Within DFT (r2SCAN), Zr₂CrWN₄ (space group C2/m, #12) is found to have an average distance from the Cr site to its 6 nearest neighbors of 2.108 angstrom.